{"formula": "TiCl4 on pristine freestanding graphene", "case": "coverage 0.77 × 10¹⁴ cm⁻², molecular state", "xc": "r2SCAN+rVV10", "shortest nonbonded distance from adsorbate Cl to surface C [Å]": 3.45, "largest change in Ti-Cl bond length on adsorption [Å]": 0.006}